Calculated properties

Within r2SCAN+rVV10, wurtzite-structure GaN containing 8.33 at.% lithium and 16.7 at.% zirconium relative to total cations (stress-free, one quasi-random Ga36Zr8Li4N48 cell, uniform polarization reversal through the layered hexagonal structure) is found to have an average anion displacement relative to the cations of 1.205 Å and an anion effective charge Z_eff averaged over its displacement of -3.01 e. rutile-phase TiO2 containing 1 Zn and 2 Ta in place of Ti atoms per 16 formula units (lowest arrangement found, stress-free, space group Cm, the ideal rutile cell's axes a ≤ b, single domain at 0 K and fixed strain) was studied in PBEsol (remark: the same calculation in r2SCAN+rVV10 missed its lab check; the rutile cell can't hold a distortion that may lower it; functionals disagree on how polar it is; the cell is polar, so this may be a frozen ferroelectric's response; undoped rutile TiO2 comes out much too soft), where its lowest principal value of the static dielectric constant κ equals 163, its median eigenvalue of the static permittivity tensor ε_s equals 230 and its highest principal value of the static permittivity tensor equals 251. The band of the antisymmetric deformation of CH3 bonded to N (the lower in wavenumber of 2 such; 2 modes per cell) at the reacting site after the step SiMe3(NMe2) → SiMe3* + NMe2* on pristine Mo(110) (1.1 nm² cell) was studied in r2SCAN+rVV10 (remark: not checked against measurements; the product may have lower forms), where its integrated IR absorption intensity per cell, polarised along the surface normal equals 0.0 km/mol. Within r²SCAN, an O atom (bonded to 1 In and 3 Ga; to 1 In and 2 Ga without the defect; 2.50 Å from the defect) at an O vacancy holding one H (charge -1; as H on metal; the missing O was bonded to 3 Ga; nearest metals Ga at 1.9 Å, Ga at 2.1 Å, Ga at 2.2 Å, Ga at 3.2 Å and Ga at 3.3 Å) in amorphous indium-gallium oxide (1:5 In:Ga) (remark: such values missed their lab check; a learned potential made the glass; metals trap two of the electrons, and in HSE06 such forms are almost never as stable as charge +1) is found to have an electric quadrupole coupling constant C_Q of the O-17 nucleus of -2.78 MHz and an EFG tensor asymmetry of 0.74. Within rev-vdW-DF2, SiBr3N(CH3)2* ⟶ SiBr2N(CH3)2* + Br* on the Si-terminated ZrSi2(021) surface (c < a < b) (remark: not checked against measurements) is found to have a ΔE_rxn (species adsorbed separately) of -1.59 eV. Within RPBE, an isolated Ag atom adsorbed at the B-type ledge of Zr(0001) (triangular microfacet geometry) (remark: the same calculation in r2SCAN+rVV10 missed its lab check on metal adatoms; the program warned about an electronic state; the slab's magnetism may be an artefact) is found to have an adsorption energy at the step foot, relative to the free atom (negative = bound) of -2.692 eV. Within rev-vdW-DF2, an ordered monolayer of the phosphonic acid C10H6F17O3P (R-PO(OH)2 → RPO3H* + ½ H2, R = 1H,1H,2H,2H-perfluorodecyl) on bare Ir(111) (3.14 molecules per nm², 2 per cell) (remark: not checked against measurements; a thicker slab probably binds a little more strongly) is found to have a monolayer formation energy per molecule from the uncoated substrate and the vapor (negative values favorable) of -1.87 eV and an area-normalized reaction energy with respect to the uncoated substrate and the vapor (negative values favorable) of -5.9 eV/nm². Within PBEsol on HSE06 geometries, a N-on-O antisite complexed with an O-on-N antisite in sinoite (disilicon dinitride oxide) (charge +1, spin 1/2, about C1 symmetry, nucleus: N with 2 Si at 1.66 to 1.70 Å, part of the defect and with the most spin) is found to have a ¹⁴N Fermi contact hyperfine constant of 18.6 MHz, a dipolar hyperfine coupling T of ¹⁴N (A∥ = A_iso + 2T) of 30.0 MHz, a ¹⁴N nuclear quadrupole coupling constant of 4.06 MHz and a spin-up minus spin-down electron count in the atom's Voronoi cell of 0.656 electrons.